We ran DFT-r2SCAN on cubic zirconium nitride (ZrN) in #225 (stretched equally in all directions within (111), thickness unconstrained) and found that its through-thickness strain at 0.8% equibiaxial strain is -0.7 %, its through-thickness strain at 2% equibiaxial strain is -1.6 %, its through-thickness strain at 4% equibiaxial strain is -3.0 %, its through-thickness strain at 6% equibiaxial strain is -4.3 %, its through-thickness strain at 8% equibiaxial strain is -5.6 % and its through-thickness strain at 10% equibiaxial strain is -6.8 %.
When trigonal Ni$_2$Al$_3$ intermetallic in #164 (D5₁₃ structure, (0001)[-12-10] shear, all other stress components relaxed) is calculated with DFT-r2SCAN (remark: the indices depend on the axes' setting, which may be turned 180° about c from the usual one), the strain perpendicular to the slip plane at a shear strain of 1.4% is 0.0 %, the strain perpendicular to the slip plane at a shear strain of 3.5% is 0.0 %, the strain perpendicular to the slip plane at a shear strain of 7% is 0.0 %, the strain perpendicular to the slip plane at a shear strain of 10.5% is -0.1 %, the strain perpendicular to the slip plane at a shear strain of 14% is -0.2 % and the strain perpendicular to the slip plane at a shear strain of 17.5% is -0.4 %.
We ran DFT-r2SCAN on tetragonal pentamolybdenum trisilicide (Mo$_5$Si$_3$) in #140 (W$_5$Si$_3$-type, (010)[001] shear, other stress components relaxed) and found that its strain perpendicular to the slip plane at a shear strain of 21% is 1.0 %, its strain perpendicular to the slip plane at a shear strain of 24.5% is 1.4 %, its strain perpendicular to the slip plane at a shear strain of 28% is 2.0 % and its strain perpendicular to the slip plane at a shear strain of 31.5% is 3.0 %.
When an ordered alloy with Al on 1 of 8 Ga sites in gallium arsenide (GaAs) in #216 (neutral Ga$_7$AlAs$_8$ supercell, space group F-43m, (111)[11-2] shear, all other stress components relaxed) is calculated with DFT-r2SCAN, the strain perpendicular to the slip plane at a shear strain of 1.4% is 0.0 %, the strain perpendicular to the slip plane at a shear strain of 3.5% is 0.0 %, the strain perpendicular to the slip plane at a shear strain of 7% is 0.1 %, the strain perpendicular to the slip plane at a shear strain of 10.5% is 0.1 %, the strain perpendicular to the slip plane at a shear strain of 14% is 0.2 % and the strain perpendicular to the slip plane at a shear strain of 17.5% is 0.2 %.
When rhombohedral germanium telluride (GeTe) in #160 (polar rhombohedral structure, in biaxial tension in (11-20), equal strains in the plane, free along its normal) is calculated with DFT-r2SCAN, the through-thickness strain at 0.8% equibiaxial strain is -0.3 %, the through-thickness strain at 2% equibiaxial strain is -0.8 %, the through-thickness strain at 4% equibiaxial strain is -1.6 % and the through-thickness strain at 6% equibiaxial strain is -2.5 %.
We ran DFT-r2SCAN on InAs in F-43m (in shear on (111) along [11-2], other stresses relaxed) and found that its strain perpendicular to the slip plane at a shear strain of 21% is -0.3 %, its strain perpendicular to the slip plane at a shear strain of 24.5% is -0.5 %, its strain perpendicular to the slip plane at a shear strain of 28% is -0.8 %, its strain perpendicular to the slip plane at a shear strain of 31.5% is -1.1 %, its strain perpendicular to the slip plane at a shear strain of 35% is -1.5 % and its strain perpendicular to the slip plane at a shear strain of 38.5% is -2.0 %.
We ran DFT-r2SCAN on Ru2Al3 in I4/mmm (Os2Al3-type structure, in shear on (001) along [010], other stresses relaxed) and found that its strain perpendicular to the slip plane at a shear strain of 1.4% is 0.0 %, its strain perpendicular to the slip plane at a shear strain of 3.5% is 0.0 %, its strain perpendicular to the slip plane at a shear strain of 7% is 0.1 %, its strain perpendicular to the slip plane at a shear strain of 10.5% is 0.2 %, its strain perpendicular to the slip plane at a shear strain of 14% is 0.3 % and its strain perpendicular to the slip plane at a shear strain of 17.5% is 0.4 %.